Formula & Case & Method & Remark & Result \\
\hline
IrF$_6$* dissociation to IrF$_5$* + F* at the (211) surface of iridium & - & rev-vdW-DF2 & this method missed its lab check & E$_{TS}$ − E$_{IS}$, with the adsorbed reactant as initial state 0.00 eV; transition-state energy referenced to the vapour-phase reactant -2.92 eV \\
Ta(HCl)(NH$_2$)* → Ta(NH$_2$)* + HCl* on the N-terminated ε-TaN(10$\bar{1}$1) surface & - & rev-vdW-DF2 & this method missed its lab check; freeing the products takes more than this barrier; the barrier may be far too high, as the path may not begin at the reactant's lowest pose; a reactant or product has no intact minimum; further bonds break past the saddle & E$_{TS}$ − E$_{IS}$, with the adsorbed reactant as initial state 0.33 eV \\
the reaction MoOCl4* → MoOCl3* + Cl* on Si-terminated tetragonal MoSi2(112) precovered with 12.1 O per nm² & 1.24 nm² cell & r²SCAN+rVV10//rev-vdW-DF2 & the same calculation in rev-vdW-DF2 missed its lab check on clean surfaces' barriers; the surface itself rearranges; an adsorbed state may be short-lived; it may split as it lands; the layer has a lower arrangement that the search missed; may include a further rebuilding of the surface; the top lies below the separated reactants or products & E$_{TS}$ − E$_{IS}$, with the adsorbed reactant as initial state 0.16 eV \\
the reaction Mo(acac)* → Mo* + acac* on Mo(110) & acac: acetylacetonate & optB88-vdW//rev-vdW-DF2 & the same calculation in rev-vdW-DF2 missed its lab check; the barrier may be far too high, as the path may not begin at the reactant's lowest pose & E$_{TS}$ − E$_{IS}$, with the adsorbed reactant as initial state 0.52 eV \\